Simulation summary

With PBEsol at r2SCAN's lattice, we obtain for a carbon atom occupying a silicon lattice site complexed with a titanium atom occupying a silicon lattice site (C_{Si}–Ti_{Si}) in beta-Si3N4 (charge state +1, C1 symmetry) an average distance between the defect C atom and 3 neighboring N atoms of 1.379 Å.